Computed values

crystal	system	method	remark	result
SiO₂ on (11̄00)-oriented SiC (4H polytype)	Si atom (bonded to 2 O at 1.63 to 1.69 Å and 1 C at 2.15 Å; 2.6 Å from the defect's centre; 1.5 Å into the amorphous SiO2 from the interface) at interstitial C (charge 0; 0.9 Å into the 4H-SiC from the interface) in a stack	HSE06 ΔSCF	atoms' shifts narrowly missed their lab check; one small model of the interface; includes a wider rearrangement of the stack; atoms move off their sites; the frozen core made Si's shifts 12% too large in test molecules; includes this model's interface dipole	Si 2p core-level shift relative to the mean binding energy inside defect-free 4H-SiC -0.09 eV
SiO₂/Si₀.₇₅Ge₀.₂₅(001) stack with the Si₀.₇₅Ge₀.₂₅ coherently strained to silicon	Si atom (bonded to 3 Si at 2.35 to 2.41 Å and 1 Ge at 2.58 Å; 3.6 Å from the defect's centre; 7.7 Å into the Si0.75Ge0.25 from the interface) at a Ge vacancy (charge 0; 7.7 Å into the Si0.75Ge0.25 from the interface) in a stack	HSE06 ΔSCF	atoms' shifts narrowly missed their lab check; one small model of the interface; the alloy is an ordered stand-in; the frozen core made Si's shifts 12% too large in test molecules	Si 2p binding energy shift referenced to the average in the interior of defect-free Si₀.₇₅Ge₀.₂₅ 0.08 eV